Computed values

Q: What does HSE06+rVV10 on r²SCAN+rVV10 geometries give for a single V atom adsorbed on a free-standing 1H-MoS₂ monolayer containing one substitutional Re at one Mo site (remark: not checked against measurements; assumes that the spin changes freely; a lower state that displaces an atom of the sheet isn't counted)?
A: The penetration barrier through the sheet from the most stable site is 1.43 eV.